Calculated properties

Al3NPAs (No. 44) by GGA-PBEsol => aggregate shear-wave velocity V_S 3.916 km s⁻¹, Debye temperature Θ_D from the average sound velocity 505.3 K
Ti2Rh2CoNi3 (No. 69) by MACE-MPA-0 (machine-learned potential) => aggregate shear-wave velocity V_S 3.532 km s⁻¹, Debye temperature Θ_D from the average sound velocity 500.5 K
Ba2Sr2InGa3Al4 (No. 107) by PET-OMat-S (machine-learned potential) => aggregate shear-wave velocity V_S 2.034 km s⁻¹, Debye temperature Θ_D from the average sound velocity 220.7 K
Li2Ca2BrCl5 (No. 1) by SevenNet-0 (machine-learned potential) => aggregate shear-wave velocity V_S 1.965 km s⁻¹, Debye temperature Θ_D from the average sound velocity 222.4 K
La4Co3IrGe4 (No. 121) by PET-OMat-S (machine-learned potential) => aggregate shear-wave velocity V_S 1.766 km s⁻¹, Debye temperature Θ_D from the average sound velocity 211.3 K
Pd5PtAg2 (No. 10) by EAM (force field) => aggregate shear-wave velocity V_S 1.901 km s⁻¹, Debye temperature Θ_D from the average sound velocity 257.6 K
Y4AlGa3O12 (P-1) by MACE-MPA-0+D3(BJ) (machine-learned potential) => aggregate shear-wave velocity V_S 3.958 km s⁻¹, Debye temperature Θ_D from the average sound velocity 591.8 K
LaMn2Ga2 (No. 139) by GGA-PBEsol (remark: not the ground state) => aggregate shear-wave velocity V_S 2.135 km s⁻¹, Debye temperature Θ_D from the average sound velocity 271.0 K